Simulation summary

Zn3HgTe4 (P-43m) by LDA (remark: doubtful: it includes the strain energy of another functional's geometry) => mixing energy relative to ZnTe and HgTe in the F-43m structure 10.96 meV/atom